crystal & symmetry & theory & result \\
\hline
BaSr3Ca2Mo2O12 & R3m & r2SCAN shifted to the HSE06 gap & refractive index extrapolated to infinite wavelength 2.11; optical permittivity ε$_{opt}$ 4.44; RI at 589 nm 2.19; double refraction at long wavelengths 0.006; optical anisotropy Δn (589 nm) 0.008; Abbe number (ν$_{d}$) 18 \\
TlMo$_{3}$O$_{8}$ & #12 & r2SCAN+U shifted to the HSE06 gap & refractive index extrapolated to infinite wavelength 2.14; optical permittivity ε$_{opt}$ 4.58; RI at 589 nm 2.34; double refraction at long wavelengths 0.057; optical anisotropy Δn (589 nm) 0.182; direct absorption onset at α = 1 μm⁻¹ 2.48 eV \\